Calculated properties

Calculations on chalcopyrite ZnSnP₂ with r²SCAN+rVV10 yield a shear modulus of 44 GPa and a Young's modulus of 110 GPa.

With DFT (r2SCAN), we obtain for hexagonal TcRu₃ (space group P6̄m2, No. 187) a shear modulus of 201 GPa and a Young's modulus of 504 GPa.

With DFT (r2SCAN), we obtain for tetragonal ZnMn₃O₄ (space group I4̄2m, No. 121) a shear modulus of 27 GPa and a Young's modulus of 76 GPa.

With DFT (r2SCAN), we obtain for cubic TiFeIrSi (space group F4̄3m, No. 216) a shear modulus of 85 GPa and a Young's modulus of 227 GPa.

With r²SCAN+U, we obtain for monoclinic CuSiO₃ (space group P2₁/c, No. 14) a shear modulus of 45 GPa and a Young's modulus of 115 GPa.

Calculations on tetragonal ScCoPdIn (space group P4/nmm, No. 129) with r²SCAN+rVV10 yield a shear modulus of 63 GPa and a Young's modulus of 162 GPa.

Calculations on tetragonal LaScSb (space group I4/mmm, No. 139) (non-spin-polarized) with r²SCAN+rVV10 yield a shear modulus of 35.3 GPa and a Young's modulus of 90.3 GPa.

With DFT (r2SCAN), we obtain for trigonal Fe₆CSb₂ (space group P3̄m1, No. 164) a shear modulus of 39 GPa and a Young's modulus of 105 GPa.

With DFT (r2SCAN), we obtain for orthorhombic LiGaAl₂As₂Se₂ (space group Pmc2₁, No. 26) a shear modulus of 28 GPa and a Young's modulus of 70 GPa.

With DFT (r2SCAN), we obtain for Chevrel-phase Mo₃S₄ a shear modulus of 28 GPa and a Young's modulus of 75 GPa.

Calculations on tetragonal Nb₄V₃Mn₁₁ (space group P4/mmm, No. 123) with DFT (r2SCAN) yield a shear modulus of 65 GPa and a Young's modulus of 162 GPa.

With DFT (r2SCAN), we obtain for monoclinic NaMgSi₃N₅ (space group P2₁, No. 4) a shear modulus of 112 GPa and a Young's modulus of 279 GPa.

With r²SCAN+U, we obtain for trigonal SrFe₈Sc₄V₂O₂₄ (space group P3̄m1, No. 164) a shear modulus of 61 GPa and a Young's modulus of 163 GPa.

Calculations on tetragonal Be₅SiP₂ (space group I4̄m2, No. 119) with r²SCAN+rVV10 yield a shear modulus of 81.6 GPa and a Young's modulus of 191 GPa.

Calculations on trigonal BaIn₂Ge₂As₂ (space group P3̄m1, No. 164) with r²SCAN+rVV10 yield a shear modulus of 36 GPa and a Young's modulus of 88 GPa.

Calculations on rhombohedral LiFe₃Hf₂V₂O₁₂ (space group R3, No. 146) with r²SCAN+U yield a shear modulus of 60 GPa and a Young's modulus of 161 GPa.